Calculated properties

formula, space group, theory, atomic volume [Å3/atom]
Y3LuN2Bi2, "Imma, no. 74", r2SCAN, 23.1
TiV5, "C2/m, no. 12", PET-OMat-S (machine-learned potential), 14.0
Cd2ZnS2Te, "P3m1, no. 156", PET-OMAD-S+D3(BJ) (machine-learned potential), 24.9
TaPt, "Pmma, no. 51", r²SCAN+SOC, 16.1
NiPd7Al8, "R3, no. 146", EAM (force field), 15.9
ZrRuCoAl, "Imm2, no. 44", r2SCAN, 14.5
Rh2NiGa3, P4/mmm, MACE-MPA-0 (machine-learned potential), 13.5
LuScMn2Ru2Si4, C222, HSE06, 15.7
Ba2TiS3Se, "Immm, no. 71", PET-OMat-S (machine-learned potential), 27.0
Ta3Nb5Pb, "Imm2, no. 44", HSE06, 18.7
Si2SO3, "C2, no. 5", HSE06, 17.0
Mg4Ag6InHg, "P2/m, no. 10", HSE06, 18.7
KB2PO6, "P-1, no. 2", HSE06, 10.7
TiAgAl5, Cm, HSE06, 16.6
CsRb3Ag2PAs, Pm, MACE-MPA-0 (machine-learned potential), 33.9
scheelite strontium tungstate, -, r2SCAN, 14.8